Relaxed structures from a DFT study of O on C's site at the Si core of the Lomer edge dislocation in SiC (F-43m)

They can include metastable forms and reference structures, such as a clean host or a free molecule. Learned potentials proposed many of the starting structures, and made any amorphous part.

The defect in the dipole's cell (C279OSi280, charge -2), relaxed in r2SCAN:
560
Lattice="15.3561 -15.482 -1.5404 15.3562 15.482 1.5401 0 0 12.3218" pbc="T T T"
Si 15.341 -13.828 -0.002
C 13.938 -12.658 -0.001
C 17.015 -12.744 -0.007
Si 15.759 -9.399 0
Si 18.841 -9.436 0.001
Si 12.743 -9.321 0
Si 9.732 -9.212 0
C 14.282 -8.267 0
C 17.32 -8.304 0.001
C 20.437 -8.343 0.002
C 8.188 -8.201 0
C 11.272 -8.21 0
Si 6.639 -5.169 0.001
Si 9.712 -5.153 0
Si 12.725 -5.063 0
Si 15.728 -4.984 0.001
Si 18.819 -4.945 0.002
Si 21.963 -4.878 0.001
Si 25.116 -4.878 0.001
C 8.167 -4.173 0
C 5.162 -4.075 0.001
C 11.181 -4.051 0
C 14.155 -3.902 0
C 17.21 -3.857 0.001
C 20.337 -3.788 0.001
C 26.744 -3.789 0
C 23.541 -3.689 0.001
Si 6.695 -1 0
Si 9.181 -0.979 -0.001
Si 4.175 -0.908 0.002
Si 12.159 -0.664 0
Si 1.156 -0.606 0.001
Si 15.237 -0.58 0
Si 18.349 -0.519 0.001
Si 28.744 -0.522 0
Si 21.547 -0.371 0.001
Si 25.539 -0.37 0.001
C 15.08 -14.909 1.54
Si 14.087 -11.568 1.539
Si 17.145 -11.641 1.535
C 18.776 -10.563 1.537
C 15.68 -10.498 1.537
C 12.685 -10.379 1.54
Si 8.186 -7.188 1.54
Si 11.27 -7.185 1.539
Si 14.288 -7.193 1.54
Si 17.328 -7.188 1.541
Si 20.436 -7.19 1.543
Si 23.544 -7.19 1.543
C 6.637 -6.185 1.542
C 9.728 -6.175 1.539
C 12.773 -6.116 1.539
C 15.786 -6.081 1.541
C 18.866 -6.071 1.542
C 21.988 -6.029 1.542
Si 8.154 -3.153 1.529
Si 11.091 -2.994 1.53
Si 14.026 -2.813 1.54
Si 17.089 -2.753 1.541
Si 20.249 -2.661 1.542
Si 26.828 -2.665 1.54
Si 23.536 -2.531 1.541
C 9.562 -2.025 1.52
C 12.424 -1.75 1.538
C 15.455 -1.668 1.54
C 18.557 -1.612 1.541
C 28.526 -1.614 1.541
C 21.772 -1.481 1.541
C 25.315 -1.479 1.541
Si 10.151 1.45 1.542
Si 3.106 1.567 1.526
Si 13.323 1.599 1.539
Si 16.411 1.659 1.54
Si 19.433 1.754 1.541
Si 27.663 1.756 1.54
Si 22.256 2.08 1.542
Si 24.838 2.082 1.541
C 4.853 2.659 1.525
C 11.597 2.667 1.539
C 14.759 2.758 1.539
C 17.812 2.827 1.54
C 20.702 3.042 1.541
C 26.396 3.043 1.54
C 23.548 3.318 1.541
Si 6.634 5.969 1.545
Si 9.762 5.967 1.544
Si 12.9 6.039 1.54
Si 15.977 6.077 1.54
Si 18.989 6.154 1.541
Si 22.001 6.268 1.541
C 8.194 7.128 1.542
C 11.302 7.141 1.54
C 14.413 7.174 1.54
C 17.45 7.209 1.54
C 20.458 7.267 1.541
Si 18.981 10.393 1.541
Si 12.902 10.53 1.54
Si 15.981 10.472 1.54
C 17.541 11.544 1.541
C 14.507 11.613 1.541
Si 5.217 -3.058 1.567
C 6.716 -2.051 1.556
C 3.85 -1.861 1.589
Si 6.428 1.609 1.587
C 8.229 2.493 1.571
C 5.945 0.408 3.008
Si 15.326 -13.824 3.08
C 13.927 -12.655 3.081
C 16.984 -12.731 3.079
Si 15.757 -9.4 3.079
Si 18.839 -9.441 3.081
Si 12.742 -9.321 3.08
Si 9.732 -9.212 3.08
C 14.281 -8.268 3.079
C 17.319 -8.306 3.08
C 20.434 -8.344 3.082
C 8.189 -8.201 3.081
C 11.272 -8.209 3.08
Si 6.648 -5.174 3.085
Si 9.716 -5.153 3.076
Si 12.727 -5.063 3.077
Si 15.73 -4.985 3.081
Si 18.82 -4.945 3.082
Si 21.963 -4.878 3.082
Si 25.116 -4.877 3.081
C 8.173 -4.169 3.074
C 5.168 -4.092 3.1
C 11.183 -4.048 3.072
C 14.158 -3.903 3.079
C 17.212 -3.858 3.081
C 20.337 -3.788 3.082
C 26.746 -3.788 3.081
C 23.541 -3.688 3.081
Si 7.037 -1.041 3.076
Si 9.329 -1.033 3.073
Si 4.168 -0.709 3.056
Si 12.192 -0.67 3.08
Si 1.131 -0.595 3.076
Si 15.246 -0.581 3.081
Si 18.352 -0.519 3.082
Si 28.738 -0.519 3.08
Si 21.548 -0.371 3.082
Si 25.538 -0.369 3.081
C 10.47 0.385 3.079
C 2.818 0.507 3.076
C 13.572 0.518 3.079
C 16.662 0.575 3.08
C 19.759 0.671 3.081
C 27.337 0.674 3.081
C 22.727 1.065 3.081
C 24.366 1.067 3.081
Si 8.221 3.639 3.104
Si 4.933 3.774 3.082
Si 11.471 3.773 3.082
Si 14.604 3.849 3.08
Si 17.652 3.911 3.08
Si 20.607 4.092 3.082
Si 26.485 4.096 3.08
Si 23.546 4.282 3.081
C 6.61 4.807 3.087
C 9.794 4.814 3.089
C 12.971 4.926 3.08
C 16.064 4.989 3.08
C 19.052 5.101 3.081
C 22.014 5.263 3.081
C 25.078 5.264 3.08
Si 11.294 8.289 3.082
Si 14.397 8.283 3.081
Si 17.435 8.274 3.082
Si 20.454 8.286 3.082
C 18.946 9.35 3.084
C 12.861 9.408 3.081
C 15.933 9.386 3.084
C 9.743 9.454 3.082
Si 17.647 12.607 3.101
Si 14.627 12.716 3.08
C 16.256 13.794 3.082
C 15.077 -14.908 4.622
Si 14.082 -11.566 4.621
Si 17.135 -11.635 4.622
C 18.769 -10.562 4.622
C 15.673 -10.494 4.622
C 12.683 -10.377 4.621
Si 8.19 -7.19 4.622
Si 11.272 -7.184 4.62
Si 14.289 -7.194 4.62
Si 17.329 -7.189 4.622
Si 20.435 -7.19 4.622
Si 23.544 -7.19 4.621
C 6.643 -6.189 4.625
C 9.731 -6.174 4.619
C 12.775 -6.116 4.618
C 15.788 -6.082 4.621
C 18.866 -6.071 4.622
C 21.988 -6.029 4.622
Si 8.183 -3.169 4.617
Si 5.249 -3.028 4.624
Si 11.121 -3.011 4.618
Si 14.039 -2.817 4.621
Si 17.094 -2.754 4.622
Si 20.252 -2.661 4.622
Si 26.831 -2.664 4.621
Si 23.538 -2.531 4.622
C 6.762 -2.043 4.62
C 9.6 -2.044 4.618
C 3.934 -1.766 4.62
C 12.442 -1.755 4.62
C 15.464 -1.669 4.621
C 18.561 -1.612 4.622
C 28.533 -1.612 4.621
C 21.774 -1.481 4.622
C 25.318 -1.478 4.621
Si 6.256 1.45 4.608
Si 10.144 1.442 4.62
Si 3.063 1.591 4.617
Si 13.325 1.598 4.62
Si 16.412 1.659 4.621
Si 19.433 1.754 4.621
Si 27.657 1.756 4.621
Si 22.255 2.08 4.622
Si 24.836 2.082 4.621
C 8.198 2.432 4.62
C 4.794 2.657 4.617
C 11.595 2.662 4.619
C 14.759 2.758 4.619
C 17.813 2.827 4.62
C 20.701 3.042 4.622
C 26.392 3.045 4.621
C 23.546 3.318 4.621
Si 6.628 5.963 4.625
Si 9.76 5.964 4.626
Si 12.898 6.039 4.621
Si 15.976 6.077 4.621
Si 18.99 6.153 4.622
Si 22.002 6.267 4.622
C 8.191 7.125 4.623
C 11.302 7.141 4.623
C 14.413 7.174 4.622
C 17.45 7.208 4.622
C 20.459 7.266 4.622
Si 18.982 10.387 4.63
Si 12.904 10.532 4.621
Si 15.982 10.47 4.63
C 17.541 11.537 4.639
C 14.511 11.616 4.622
Si 15.326 -13.824 6.163
C 13.927 -12.655 6.162
C 16.984 -12.73 6.164
Si 15.757 -9.4 6.163
Si 18.839 -9.441 6.162
Si 12.743 -9.32 6.162
Si 9.734 -9.213 6.162
C 14.281 -8.266 6.162
C 17.319 -8.306 6.163
C 20.435 -8.344 6.16
C 8.192 -8.204 6.162
C 11.272 -8.208 6.161
Si 6.65 -5.169 6.161
Si 9.723 -5.157 6.161
Si 12.734 -5.068 6.161
Si 15.733 -4.986 6.162
Si 18.821 -4.946 6.162
Si 21.965 -4.878 6.162
Si 25.118 -4.877 6.161
C 8.182 -4.172 6.161
C 5.177 -4.07 6.161
C 11.194 -4.056 6.161
C 14.163 -3.905 6.161
C 17.214 -3.858 6.162
C 20.339 -3.788 6.162
C 26.749 -3.787 6.161
C 23.543 -3.688 6.162
Si 7.039 -1.039 6.161
Si 9.337 -1.034 6.16
Si 4.183 -0.684 6.162
Si 12.198 -0.672 6.161
Si 1.133 -0.588 6.162
Si 15.249 -0.582 6.161
Si 18.353 -0.519 6.162
Si 28.738 -0.518 6.161
Si 21.548 -0.371 6.162
Si 25.538 -0.369 6.162
C 5.906 0.383 6.162
C 10.475 0.383 6.16
C 2.809 0.511 6.162
C 13.575 0.517 6.159
C 16.664 0.575 6.161
C 19.76 0.672 6.161
C 27.335 0.674 6.162
C 22.727 1.065 6.162
C 24.366 1.067 6.161
Si 8.195 3.599 6.161
Si 4.92 3.767 6.162
Si 11.466 3.77 6.159
Si 14.603 3.848 6.16
Si 17.652 3.91 6.161
Si 20.607 4.091 6.162
Si 26.484 4.096 6.161
Si 23.546 4.282 6.161
C 6.601 4.795 6.162
C 9.781 4.797 6.16
C 12.968 4.923 6.159
C 16.063 4.987 6.16
C 19.052 5.1 6.161
C 22.014 5.262 6.162
C 25.078 5.264 6.161
Si 11.296 8.291 6.161
Si 14.398 8.282 6.163
Si 17.436 8.271 6.165
Si 20.458 8.283 6.164
C 18.948 9.345 6.168
C 12.863 9.41 6.161
C 15.935 9.384 6.167
C 9.744 9.455 6.161
Si 17.687 12.646 6.16
Si 14.636 12.719 6.16
C 16.272 13.806 6.161
C 15.081 -14.909 7.703
Si 14.087 -11.568 7.703
Si 17.145 -11.641 7.708
C 18.776 -10.562 7.707
C 15.68 -10.497 7.706
C 12.686 -10.378 7.702
Si 8.19 -7.19 7.701
Si 11.272 -7.184 7.703
Si 14.289 -7.193 7.703
Si 17.329 -7.188 7.703
Si 20.437 -7.19 7.701
Si 23.545 -7.19 7.699
C 6.643 -6.189 7.699
C 9.731 -6.173 7.704
C 12.775 -6.115 7.704
C 15.788 -6.081 7.703
C 18.867 -6.071 7.702
C 21.989 -6.029 7.701
Si 8.183 -3.169 7.705
Si 5.249 -3.028 7.699
Si 11.121 -3.011 7.703
Si 14.039 -2.817 7.702
Si 17.094 -2.754 7.702
Si 20.252 -2.661 7.703
Si 26.831 -2.664 7.701
Si 23.538 -2.531 7.702
C 6.762 -2.043 7.702
C 9.6 -2.044 7.703
C 3.934 -1.766 7.703
C 12.443 -1.755 7.701
C 15.464 -1.669 7.702
C 18.561 -1.612 7.702
C 28.533 -1.612 7.702
C 21.774 -1.481 7.702
C 25.318 -1.479 7.702
Si 10.144 1.442 7.7
Si 6.257 1.45 7.715
Si 3.064 1.591 7.706
Si 13.325 1.598 7.7
Si 16.412 1.658 7.701
Si 19.433 1.753 7.702
Si 27.658 1.756 7.702
Si 22.256 2.08 7.703
Si 24.837 2.082 7.701
C 8.198 2.432 7.701
C 4.795 2.658 7.707
C 11.595 2.662 7.699
C 14.76 2.758 7.7
C 17.813 2.826 7.701
C 20.702 3.042 7.703
C 26.393 3.045 7.701
C 23.547 3.318 7.702
Si 6.628 5.963 7.697
Si 9.76 5.964 7.694
Si 12.898 6.037 7.699
Si 15.976 6.074 7.701
Si 18.99 6.151 7.702
Si 22.004 6.266 7.702
C 8.191 7.125 7.699
C 11.302 7.141 7.698
C 14.411 7.171 7.7
C 17.45 7.203 7.702
C 20.461 7.262 7.702
Si 18.994 10.397 7.702
Si 12.908 10.533 7.701
Si 15.994 10.482 7.701
C 14.518 11.62 7.702
C 17.567 11.565 7.702
Si 15.342 -13.828 9.245
C 13.938 -12.658 9.243
C 17.015 -12.744 9.25
Si 15.759 -9.399 9.244
Si 18.841 -9.436 9.243
Si 12.744 -9.321 9.242
Si 9.733 -9.212 9.242
C 14.282 -8.267 9.243
C 17.321 -8.304 9.243
C 20.437 -8.342 9.241
C 8.189 -8.202 9.242
C 11.273 -8.209 9.242
Si 6.648 -5.174 9.238
Si 9.716 -5.153 9.246
Si 12.727 -5.062 9.246
Si 15.73 -4.984 9.243
Si 18.82 -4.945 9.243
Si 21.964 -4.878 9.242
Si 25.117 -4.878 9.241
C 8.173 -4.169 9.248
C 5.168 -4.092 9.223
C 11.184 -4.047 9.249
C 14.158 -3.902 9.243
C 17.212 -3.858 9.243
C 20.338 -3.788 9.243
C 26.746 -3.788 9.241
C 23.542 -3.689 9.242
Si 7.037 -1.041 9.246
Si 9.329 -1.033 9.248
Si 12.192 -0.67 9.242
Si 1.131 -0.595 9.247
Si 15.246 -0.581 9.242
Si 18.352 -0.519 9.243
Si 28.738 -0.519 9.243
Si 21.548 -0.371 9.243
Si 25.538 -0.369 9.242
C 10.47 0.385 9.241
C 2.818 0.507 9.248
C 13.572 0.518 9.24
C 16.662 0.575 9.241
C 19.759 0.671 9.242
C 27.337 0.674 9.242
C 22.727 1.065 9.243
C 24.367 1.067 9.242
Si 8.221 3.64 9.217
Si 4.933 3.774 9.242
Si 11.471 3.773 9.237
Si 14.604 3.848 9.241
Si 17.653 3.91 9.242
Si 20.608 4.091 9.243
Si 26.486 4.096 9.242
Si 23.547 4.282 9.242
C 6.61 4.807 9.236
C 9.794 4.813 9.231
C 12.971 4.925 9.239
C 16.064 4.987 9.241
C 19.053 5.099 9.242
C 22.015 5.262 9.243
C 25.08 5.264 9.242
Si 11.295 8.29 9.239
Si 14.398 8.282 9.237
Si 17.437 8.271 9.238
Si 20.458 8.283 9.24
C 18.949 9.345 9.236
C 12.863 9.409 9.24
C 15.935 9.384 9.235
C 9.744 9.455 9.24
Si 17.688 12.646 9.243
Si 14.636 12.719 9.242
C 16.272 13.806 9.242
Si 4.168 -0.709 9.267
C 5.946 0.409 9.315
C 3.851 -1.861 10.734
Si 6.428 1.61 10.735
C 8.229 2.493 10.749
C 15.1 -14.915 10.782
Si 14.09 -11.568 10.782
Si 17.151 -11.639 10.783
C 18.779 -10.557 10.783
C 15.683 -10.498 10.783
C 12.687 -10.379 10.782
Si 8.186 -7.188 10.782
Si 11.27 -7.184 10.783
Si 14.288 -7.193 10.783
Si 17.328 -7.187 10.783
Si 20.437 -7.189 10.783
Si 23.545 -7.189 10.782
C 6.637 -6.185 10.781
C 9.728 -6.175 10.783
C 12.774 -6.116 10.783
C 15.786 -6.081 10.783
C 18.867 -6.071 10.783
C 21.989 -6.029 10.783
Si 8.154 -3.153 10.793
Si 5.218 -3.058 10.756
Si 11.092 -2.994 10.792
Si 14.026 -2.813 10.784
Si 17.089 -2.753 10.783
Si 20.25 -2.661 10.783
Si 26.828 -2.665 10.782
Si 23.536 -2.532 10.783
C 6.716 -2.051 10.766
C 9.562 -2.025 10.801
C 12.424 -1.75 10.784
C 15.455 -1.668 10.782
C 18.557 -1.612 10.783
C 28.527 -1.614 10.782
C 21.772 -1.481 10.783
C 25.315 -1.479 10.782
Si 10.151 1.45 10.779
Si 3.106 1.568 10.797
Si 13.323 1.598 10.781
Si 16.411 1.659 10.782
Si 19.433 1.754 10.783
Si 27.664 1.755 10.782
Si 22.257 2.08 10.783
Si 24.839 2.082 10.782
C 4.853 2.659 10.799
C 11.597 2.667 10.779
C 14.759 2.757 10.781
C 17.812 2.826 10.782
C 20.702 3.042 10.783
C 26.397 3.043 10.782
C 23.548 3.318 10.783
Si 6.634 5.969 10.778
Si 9.762 5.967 10.776
Si 12.9 6.039 10.779
Si 15.977 6.077 10.78
Si 18.99 6.153 10.782
Si 22.003 6.267 10.782
C 8.194 7.128 10.78
C 11.303 7.141 10.779
C 14.413 7.174 10.779
C 17.451 7.208 10.781
C 20.46 7.265 10.782
Si 18.982 10.387 10.773
Si 12.904 10.531 10.781
Si 15.982 10.47 10.773
C 17.541 11.538 10.764
C 14.511 11.615 10.781
C 10.428 0.387 12.321
C 2.89 0.461 12.323
C 13.556 0.517 12.32
C 16.656 0.575 12.322
C 19.757 0.671 12.322
C 27.343 0.674 12.322
O 6.522 0.876 12.322
C 22.727 1.064 12.323
C 24.368 1.067 12.322
Si 8.222 3.646 12.322
Si 4.942 3.791 12.323
Si 11.473 3.773 12.32
Si 14.604 3.849 12.321
Si 17.653 3.911 12.322
Si 20.608 4.092 12.323
Si 26.487 4.096 12.322
Si 23.547 4.282 12.323
C 6.617 4.815 12.322
C 9.795 4.811 12.321
C 12.972 4.926 12.32
C 16.064 4.989 12.321
C 19.053 5.101 12.323
C 22.015 5.263 12.323
C 25.079 5.264 12.322
Si 11.294 8.289 12.321
Si 14.397 8.283 12.32
Si 17.435 8.274 12.321
Si 20.455 8.286 12.321
C 18.946 9.35 12.32
C 12.861 9.408 12.321
C 15.933 9.386 12.319
C 9.743 9.454 12.322
Si 17.648 12.607 12.302
Si 14.627 12.716 12.323
C 16.256 13.794 12.321
